Simulation summary

r2SCAN+rVV10 predicts that a single F atom adsorbed on clean TiN(100) has a minimum adatom–Ti distance in the ground-state adsorption geometry of 1.81 angstrom, a height h at the preferred adsorption site, above the top atom of the clean surface of 1.97 angstrom, a net Bader charge at the lowest-energy adsorption site of -0.69 e and an absolute Hirshfeld spin moment of the adatom at its most stable site of 0.00 μ_B.